DFT results

r²SCAN+rVV10 shifted to the HSE06 gap gives CeGaTe2 (space group P21/m) a 589 nm absorption coefficient due to k-conserving transitions of 9.5 per μm.
r²SCAN+rVV10 shifted to the HSE06 gap gives RhCs2Cl6 (space group Fm-3m, no. 225) a 589 nm absorption coefficient due to k-conserving transitions of 0.43 per μm and a theoretical maximum power conversion efficiency of a 0.5 μm thick solar cell from direct absorption of 23.5 %.
r²SCAN shifted to the HSE06 gap gives VCs3F8 (space group P63mc, no. 186) a 589 nm absorption coefficient due to k-conserving transitions of 9.2 per μm.
r²SCAN shifted to the HSE06 gap predicts that Na4CuAuP2 (space group C2/m) has a 589 nm absorption coefficient due to k-conserving transitions of 27 per μm.
r²SCAN+U shifted to the HSE06 gap gives Sr3Mn2TaO9 (space group P-3m1) a 589 nm absorption coefficient due to k-conserving transitions of 27 per μm.
r²SCAN+rVV10 shifted to the HSE06 gap gives ZrTeS4 (space group Pmn21, no. 31) a 589 nm absorption coefficient due to k-conserving transitions of 18 per μm.
r²SCAN shifted to the HSE06 gap gives TiLa4O4Se4 (space group C2/m, no. 12) a 589 nm absorption coefficient due to k-conserving transitions of 5.0 per μm.
r²SCAN+rVV10 shifted to the HSE06 gap gives Sr3SbAs2 (space group P-62m) a 589 nm absorption coefficient due to k-conserving transitions of 24 per μm.
r²SCAN shifted to the HSE06 gap gives Ag2ClF2 (space group Fddd, no. 70) a 589 nm absorption coefficient due to k-conserving transitions of 35 per μm.
r²SCAN+rVV10 shifted to the HSE06 gap predicts that KZnSb (space group P-6m2) has a 589 nm absorption coefficient due to k-conserving transitions of 10 per μm.
r²SCAN shifted to the HSE06 gap+SOC gives C12H14BiBr5N2 (space group P21/c, no. 14) a 589 nm absorption coefficient due to k-conserving transitions of 12 per μm.
r²SCAN+U shifted to the HSE06 gap gives Co2Ni3Li5O10 (space group P-1, no. 2) a 589 nm absorption coefficient due to k-conserving transitions of 14 per μm.
r²SCAN+rVV10 shifted to the HSE06 gap predicts that BiBaS2F (space group P4/nmm, no. 129) has a 589 nm absorption coefficient due to k-conserving transitions of 24 per μm.
r²SCAN+U shifted to the HSE06 gap gives Mn5Li2O10 (space group P-1, no. 2) a 589 nm absorption coefficient due to k-conserving transitions of 7.2 per μm.
r²SCAN+rVV10 shifted to the HSE06 gap predicts that Cs2(C6HO4Cl2)2(C6H2O4Cl2)·6H2O (space group P-1, no. 2) has a 589 nm absorption coefficient due to k-conserving transitions of 14 per μm.
r²SCAN+U+rVV10 shifted to the HSE06 gap gives MnCd2TlBr8 (space group P-1, no. 2) a 589 nm absorption coefficient due to k-conserving transitions of 11 per μm and a theoretical maximum power conversion efficiency of a 0.5 μm thick solar cell from direct absorption of 25.2 %.
r²SCAN+U+rVV10 shifted to the HSE06 gap gives V2AtCl5 (space group Pm, no. 6) a 589 nm absorption coefficient due to k-conserving transitions of 6.7 per μm.
r²SCAN shifted to the HSE06 gap predicts that IrCdSr3O6 (space group R-3c, no. 167) has a 589 nm absorption coefficient due to k-conserving transitions of 10 per μm.
r²SCAN shifted to the HSE06 gap gives FeK2S2F (space group P-3m1, no. 164) a 589 nm absorption coefficient due to k-conserving transitions of 17 per μm.
r²SCAN+rVV10 shifted to the HSE06 gap predicts that Sc2RbCl6 (space group C2/m, no. 12) has a 589 nm absorption coefficient due to k-conserving transitions of 12 per μm.
r²SCAN+rVV10 shifted to the HSE06 gap predicts that Pb3Te2I2 (space group C2/m, no. 12) has a 589 nm absorption coefficient due to k-conserving transitions of 6.9 per μm and a theoretical maximum power conversion efficiency of a 0.5 μm thick solar cell from direct absorption of 24.4 %.
r²SCAN+U shifted to the HSE06 gap gives MgFe2O5B (space group Pbam, no. 55) a 589 nm absorption coefficient due to k-conserving transitions of 6.0 per μm.
r²SCAN+rVV10 shifted to the HSE06 gap predicts that FeK2Se2 (space group Ibam, no. 72) has a 589 nm absorption coefficient due to k-conserving transitions of 18 per μm.
r²SCAN+rVV10 shifted to the HSE06 gap predicts that C24H24N2O2 (space group P-1, no. 2) has a 589 nm absorption coefficient due to k-conserving transitions of 6.9 per μm.